Simulation summary

Crystal  Symmetry  Case  Method  Remark  ²⁹Si isotropic hyperfine coupling constant [MHz]  b(²⁹Si) (A∥ = a + 2b) [MHz]
diamond cubic Si  Fd-3m  Mo_Si, charge 0, spin 1, about Td symmetry, nucleus: Si with 4 Si at 2.35 to 2.36 Å, 3.89 Å from the atom with the most spin, mean of 12 alike  r2SCAN on HSE06 geometries  the isotropic part lacks core polarization  -16.3  -1.14